First-principles data

Within r2SCAN+D3(BJ)+SOC, Ge_C (5-fold site) in rhombohedral Al₄C₃ (sublattice concentration 1/27) (remark: doubtful: it includes the strain energy of another functional's geometry) is found to have a substitution energy of 4.63 eV.
Within r2SCAN+rVV10, Nb substituting for Al (next to 8 Al and 4 Ti) in TiAl2 in I41/amd (1 in 16) is found to have a substitution energy of 0.76 eV.